Computed values

With r2SCAN on r2SCAN+rVV10 geometries, we obtain for an unsupported 6-cation-layer Hf₀.₅Zr₀.₅O₂ (1̄11) slab cleaved from the monoclinic P21/c phase (Hf and Zr in alternate planes, 2×1 cell, bare, doped with 2 La for Hf and 1 O vacancy per 88 Å² cell, dopants in the second cation layer) (remark: not checked against measurements) a La solution energy with hexagonal La₂O₃ as reactant and monoclinic HfO₂ as product of 1.012 eV per La and a vacuum-level offset of the doped film minus that of the undoped film (dopant-side face relative to the opposite face) of -0.16 eV.
Calculations on an O atom (bonded to 3 In at 2.08 to 2.17 Å) in amorphous In2O3 (defect-free, quenched sample 6) with r2SCAN (remark: such values missed their lab check; a learned potential made the glass) yield an electric quadrupole coupling constant C_Q of the O-17 nucleus of 3.85 MHz and a quadrupole asymmetry parameter η of 0.05.
With ωB97M-V/C-PCM//B3LYP-D4, we obtain for the aqueous reaction SiF3(N(CH3)(SiH3)) + HF → SiH3(NHCH3) + SiF4 (undissociated molecules at 1 mol/L in pure water, no explicit solvent) (remark: checked against only a few measurements) a free energy of reaction ΔG_r (T = 25 °C) of -47.5 kJ mol⁻¹.
Calculations on the pre-reactive complex for gas-phase ligand exchange between TaH₃I₂ and BH₃ to form TaH₄I and BH₂I (2S+1 = 1) with ωB97M-V//ωB97X-D3(BJ) (remark: not checked against measurements) yield a ΔH(298 K) relative to separated reactants of -199.1 kJ mol⁻¹.
Calculations on Y-substituted polar orthorhombic HfO₂ with Y on 6.25% of cation sites and 1.56% of the O sites vacant to compensate it (on a (111) polar-phase template at 0% epitaxial strain, in its own energetically favored orientation, one Hf₃₀Y₂O₆₃ quasirandom configuration) with PBEsol (remark: not checked against measurements) yield a total energy difference with respect to the Pca2_1 ferroelectric film of 0.0 meV per formula unit.
With LAK ΔSCF on r2SCAN geometries, we obtain for a Ga atom (neighbours O at 1.83, 1.85 and 1.87 Å; H at 1.55 Å; nearest metal Ga at 3.08 Å; 1.55 Å from the defect) at an O vacancy holding one H (charge -1; as H on metal; the missing O was bonded to 3 Ga and 1 Zn; nearest metals Ga at 1.6 Å, Ga at 1.7 Å, Ga at 2.3 Å, Zn at 2.6 Å and Ga at 3.4 Å) in non-crystalline Ga-Zn oxide of metal composition Ga:Zn = 5:1 (remark: not checked against measurements; a learned potential made the glass; metals trap two of the electrons; without the cell's charged background, about 0.2 eV higher per unit of positive charge) a Ga 2p core-level binding energy shift relative to the Ga average in the defect-free film of -0.38 eV.
Calculations on amorphous CaMgSi₂O₆ with one added Mo atom (total cell charge 0, mean over cells of the lowest-energy site) with HSE06 on r2SCAN geometries (remark: not checked against measurements; a learned potential made the glass) yield an E_sol vs. isolated Mo atom of -1.74 eV.
Calculations on dissociation of one N(CH₃)₂ ligand from adsorbed Mo((CH₃)₃CN)2(N(CH₃)₂)2, giving Mo((CH₃)₃CN)2(N(CH₃)₂)* and N(CH₃)₂*, on Mo(110) at a CO precoverage of 9.1 nm⁻² (supercell area of 1.75 nm²) with r2SCAN+rVV10//rev-vdW-DF2 (remark: the same calculation in rev-vdW-DF2 missed its lab check on clean surfaces' barriers) yield a transition-state energy relative to the adsorbed reactant of 0.03 eV.